DFT results

Task: estimate the harmonic transition-state theory on RPBE//rev-vdW-DF2 result for the dissociation of adsorbed HCOOH into CHOH* and O* on Ru(0001) bearing 1.3 hexafluoroacetylacetonate per nm² (1.59 nm² cell, hfac: hexafluoroacetylacetonate) (remark: any barrier to entering the layer is left out).
Answer: log10 of the reaction probability per collision from the gas (300 °C, if the layer doesn't block it) -12.0

Q: What does harmonic transition-state theory on RPBE//rev-vdW-DF2 give for the decomposition of surface-bound CH3CH2OH to surface-bound CH3CHOH and H on Mo(110) with 2.7 coadsorbed CH2CHCH2 per nm² (1.12 nm² cell) (remark: any barrier to entering the layer is left out)?
A: The log10 of the reaction probability per collision from the gas (300 °C, if the layer doesn't block it) is -12.5.

Task: estimate the harmonic transition-state theory on RPBE//rev-vdW-DF2 result for the reaction CH3CH2I* → CH3CHI* + H* on Rh(111) precovered with 6.0 Cl per nm² (1.01 nm² cell) (remark: any barrier to entering the layer is left out).
Answer: log10 of the reaction probability per collision from the gas (300 °C, if the layer doesn't block it) -16.8

Task: estimate the harmonic transition-state theory on optB88-vdW//rev-vdW-DF2 result for the reaction Ir(MeCp)(cod)* → Ir(cod)* + (MeCp)* on Ir(111) precovered with 1.2 (MeCp) per nm² (1.61 nm² cell, cod: 1,5-cyclooctadiene) (remark: the same calculation in rev-vdW-DF2 missed its lab check on clean surfaces' barriers; the path may rise further; any barrier to entering the layer is left out; only an estimate, as no saddle converged; may be too fast, as any rise to the separated fragments isn't counted).
Answer: log10 of the reaction probability per collision from the gas (300 °C, if the layer doesn't block it) -4.6